DFT results

[r2SCAN+rVV10] triclinic Nb2S9 in P-1, triclinic: avg. Bader vol. (Nb) = 12.0 Å^3, avg. Bader vol. (S) = 24.5 Å^3